Compound & Symmetry & System & Method & Result \\
\hline
HfMnPt2 & I4/mmm & - & AM05 & DOS within ~0.2 eV of E_F 0.683 states/eV per atom; ⟨v_F⟩ 4.112 10⁵ m/s; spin polarization around the Fermi energy -49.01 %; highest spin moment of any atom 3.442 Bohr magnetons \\
LaPt2Al & R-3m & - & DFT-PBEsol & DOS within ~0.2 eV of E_F 0.499 states/eV per atom; ⟨v_F⟩ 5.544 10⁵ m/s; G_VRH 37.91 GPa; E_VRH 102.2 GPa; elastic stiffness c11 186.8 GPa; elastic stiffness c12 86.72 GPa \\
AgInSe2 & R-3m & +1.5% uniaxial strain along [1-100], other dimensions held & DFT-r2SCAN & DOS within ~0.2 eV of E_F 0.205 states/eV per atom; ⟨v_F⟩ 3.379 10⁵ m/s; energy relative to the unstrained structure 1.680 meV/atom; uniaxial tensile stress (negative in compression) 1.538 GPa \\
NbCuAl & P63/mmc & - & DFT-r2SCAN & DOS within ~0.2 eV of E_F 0.365 states/eV per atom; direction-averaged ω_p 3.126 eV; basal-plane Drude plasma energy ħω_p 1.922 eV; c-axis Drude plasma frequency 4.683 eV; (ρλ)_avg over directions 21.04 10⁻¹⁶ Ω m²; ρ_0λ within the basal plane 53.10 10⁻¹⁶ Ω m² \\